monoclinic ZrO2, nearest-neighbor Nb(Zr)–F(i) pair, charge +1, spin 1/2, about C1 symmetry, nucleus: Nb with 7 O at 1.91 to 2.33 Å, part of the defect, 3.91 Å from the atom with the most spin; HSE06 hybrid DFT (remark: transition-metal guests' couplings missed their lab check; a lower, rearranged state exists); smallest-magnitude principal value of the ⁹³Nb hyperfine tensor 0.48 MHz; principal component of A(⁹³Nb) with the second-largest absolute value 0.56 MHz; ⁹³Nb HFC principal value (largest in magnitude) 1.50 MHz; core spin-polarization correction to the Fermi-contact hyperfine parameter a_iso of ⁹³Nb 0.01 MHz